DFT results

We ran DFT (LDA) on ordered Hf0.2Ti0.8S0.6Se1.4 (P3m1) (remark: doubtful: it includes the strain energy of another functional's geometry) and found that its formation enthalpy is -1.25 eV per atom.